## PbZnSeTe (Pmm2)
PBE+D3(BJ) results
mass per unit volume: 6.823 g/cm^3
average distance from each atom to its closest neighbor: 2.714 Å
a: 4.279 Å
unit-cell parameter b: 5.789 Å
c-axis length: 4.707 Å
Pb-site bond length averaged over the 8 nearest neighbours: 3.314 Å

## NbWS3Te (P3m1), -1% biaxial strain in the (0001) plane
LDA results
calculated band gap E_g: 0.00 eV

## rhombohedral indium gallium aluminum phosphide (In2GaAlP4) (No. 160), +2.4% uniaxial strain along [11-20]
PBE results
direction-averaged hole mass m_h (harmonic mean): 0.184 mₑ
E(ε) − E(0): 4.014 meV per atom
σ_uniaxial (tensile > 0): 2.279 GPa

## monoclinic gallium titanium oxide (Ga2TiO5) (No. 15), +1.6% uniaxial strain along [010], other dimensions held
PBE0 results
calculated direct band gap: 4.822 eV